Calculated properties

polar orthorhombic ZrO₂ (space group 29) with cation-site Er at 6.25% and compensating O vacancies on 1.56% of the O sublattice, (001) film, -2% biaxial strain, Zr₃₀Er₂O₆₃ SQS cell, homogeneous polarization switching via the tetragonal phase by r2SCAN+rVV10 => mean anion travel with respect to the cation sublattice 0.558 Å, effective anion charge averaged over the switching path -2.05 e
diffusion of the Si vacancy along the (103)[010] symmetric tilt grain boundary in C11b MoSi2 by RPBE (remark: not checked against measurements) => E_seg relative to the same defect in bulk MoSi₂ (negative = bound) -1.36 eV
rutile SnO2 [P42/mnm], Ga on Sn's site next to interstitial H, charge +1, spin 1/2, about C1 symmetry, nucleus: Sn with 6 O at 2.03 to 2.22 Å, 4.9 Å from the atom with the most spin by DD-PBE0 on HSE06 geometries (remark: the isotropic part lacks core polarization) => ¹¹⁹Sn isotropic hyperfine parameter 12.6 MHz, axial component b of the tin-119 hyperfine tensor (A∥ = A_iso + 2b) -0.66 MHz
reaction Ru(C6H6)(chd)(g) + 6 Al(C2H5)3(g) → RuAl6(s) + 2 C6H6(g) + 9 C2H4(g) + 9 C2H6(g) + H2(g), chd: 1,3-cyclohexadiene by optB88-vdW//rev-vdW-DF2 (remark: this method missed its lab check, putting depositions too far uphill) => electronic energy of reaction -1.44 eV, Gibbs reaction energy at 200 °C, all gases at 1 bar each -10.27 eV, Gibbs reaction energy at 300 °C, all gases at 1 bar each -11.97 eV, Gibbs reaction energy at 400 °C, all gases at 1 bar each -13.62 eV
ordered Ga₀.₂₅Al₀.₇₅P [P4̄3m], Bi dopant on an Al site, ordered compound, μi set to the pure elements by r2SCAN with HSE06 band edges (remark: not checked against measurements) => ΔHf (EF = E_VBM + Eg/2) 3.27 eV, thermodynamically stable charge state at EF = E_VBM + Eg/2 1 e
4H-SiC [P63mc], interstitial Si, 4H polytype, charge +1, spin 1/2, about C1 symmetry, nucleus: Si with 4 C at 1.82 to 2.03 Å and 1 Si at 2.35 Å, 3.43 Å from the atom with the most spin by r2SCAN on HSE06 geometries (remark: this charge is never the stable one; probably depends on the cell's size; sensitive to the k-mesh; rough, as it's sensitive to the k-mesh; the isotropic part lacks core polarization) => A_iso(²⁹Si) -43.6 MHz, anisotropic ²⁹Si hyperfine constant b (A∥ = a + 2b) -6.09 MHz
3C-gallium monophosphide, Ga-on-P antisite, net charge -1, electron spin 1/2, roughly Cs local symmetry by HSE06 => net spin magnetization summed over all Ga sites 0.67 electrons, net spin magnetization summed over all P sites 0.33 electrons
N dangling bond (backed by two Si) near the interface of Si3N4 on GaN(1-100), at a depth of 1.5 Å in amorphous Si₃N₄ from interface 1 by HSE06 (remark: one site in one model; this method missed its lab check) => defect transition level (+1/0) above EV of GaN 1.67 eV, Ec − E(+1/0), GaN 1.54 eV, (+1/0) charge transition level above the a-Si₃N₄ VBM 0.96 eV, EC − Et (+1/0, a-Si₃N₄) 3.48 eV, defect transition level (0/-1) above EV of GaN 2.35 eV, Ec − E(0/-1), GaN 0.86 eV
Si on Zn's site with added H near the interface of amorphous Al2O3 on ZnO(11-20), 2.4 Å from interface 1 on the ZnO side by HISS (remark: one site in one model; shallow levels aren't counted) => q (E_VBM ≤ EF ≤ E_CBM, ZnO) 3 e
adsorbate-free MgO(100), ordered monolayer of the sulfonic acid C6H6O3S (R-SO3H → RSO3* + H*, R = phenyl, H* on a surface anion), grafting density 3.25 molecules/nm², 2 per simulation cell by optB88-vdW on rev-vdW-DF2 geometries (remark: not checked against measurements) => per-molecule reaction energy ΔEr (from the uncoated surface and gaseous reactant, ΔEr < 0 favorable) -2.53 eV
GaAs(110) surface carrying 26.6 adsorbed oxygen atoms per nm², with no adsorbates beforehand, surface area of 1.35 nm² per cell by r2SCAN+rVV10 (remark: a rebuilt layer, which a real surface needn't reach) => pre-modification mean Bader charge, lifted surface As bonded to 3 added O -0.63 e, mean Bader charge after the modification, lifted surface As bonded to 3 O of the added atoms 1.82 e
GaP (F-43m) with 6.25% of the P atoms replaced by S (1.5×10²¹ cm⁻³), periodic charge-neutral doping, pristine r2SCAN lattice constants, SOC not included by LAK on r2SCAN geometries (remark: not checked against measurements) => energy of the L-point electron valley measured from the conduction-band edge, without doping 0.234 eV, change in L-valley energy upon doping, measured from the conduction band edge -0.021 eV, Ec(Γ) − E_CBM in the undoped host 0.657 eV, Δ(EΓ − Ec) of the Γ conduction valley on doping -0.137 eV
water attack on the Si-O linkage in the SiF₃-OSiH₃ cluster (a model of SiO₂), assisted by acetic acid, in aqueous solution, 3 extra explicit H2O, [etchant] = 1 M, associative pathway by ωB97M-V/SMD//B3LYP-D4 (remark: this method missed its lab check) => ΔG‡ at 25 °C (maximum rise in G from the reactants or any prior minimum) 28.2 kJ mol⁻¹, log₁₀(k_TST/s⁻¹) per bond (25 °C, [etchant] = 1 M) 7.9, log10 of the dilute-limit bimolecular TST rate constant per bond in M⁻¹ s⁻¹ at 25 °C 7.9
hydroxylated bixbyite Y2O3(111), with 3.1 bridging OH per nm², O atom (in ClMoO2; bonded to Mo) of reacted MoO2Cl2 (split into ClMoO2 (on O and Y) and Cl (on Y)), coverage 0.52 per nm² by HSE06 ΔSCF on r2SCAN+rVV10 geometries (remark: not checked against measurements; other products may be lower) => ΔBE(O 1s) vs. O bonded to Mo in MoO₂Cl₂(g) -3.67 eV
reaction Ni(acac)2* → Ni(CH3C(O)CHC(CH2)O)(acac)* + H* on Ni/Si-terminated NiSi(111) precovered with 1.3 acac per nm², 1.54 nm² cell, acac: acetylacetonate by harmonic transition-state theory on RPBE//rev-vdW-DF2 (remark: may be too fast, as any rise to the separated fragments isn't counted; the reactant is unbound in this method, so this means little) => log10 of the forward rate constant in s⁻¹ at 200 °C 0.0, log10 of the forward rate constant in s⁻¹ at 300 °C 2.2, log10 of the forward rate constant in s⁻¹ at 400 °C 3.8
amorphous In-Ga-Zn oxide (In:Ga:Zn = 10:1:1), O atom (bonded to 2 In, 1 Ga and 1 Zn; 3.11 Å from the defect) at an O vacancy holding two H (charge 0; as two H on metals; the missing O was bonded to 3 In and 1 Ga; nearest metals Ga at 1.8 Å, In at 2.3 Å, In at 2.4 Å, In at 2.5 Å and In at 3.6 Å) by r²SCAN (remark: such values missed their lab check; a learned potential made the glass; includes a lasting rearrangement of the glass) => ¹⁷O NMR quadrupolar coupling parameter C_Q -2.89 MHz, quadrupole asymmetry parameter η 0.43